Computed values

PBEsol (partly with r2SCAN force constants) + T-matrix and Boltzmann transport run on alpha-gallium sesquioxide, W atom occupying a Ga lattice site, 1×10²⁰ cm⁻³ of defects in the +3 charge state, neglecting phonon-carrier scattering (remark: the same calculation in r2SCAN missed its lab check on dopants that give free carriers; the defect's scattering is probably a little low) finished: mean phonon-defect scattering rate (1.5 THz) = 7.9 ns⁻¹, mean phonon-defect scattering rate (2 THz) = 52 ns⁻¹, mean phonon-defect scattering rate (3 THz) = 170 ns⁻¹, mean phonon-defect scattering rate (4 THz) = 120 ns⁻¹, mean phonon-defect scattering rate (6 THz) = 150 ns⁻¹, mean phonon-defect scattering rate (8 THz) = 150 ns⁻¹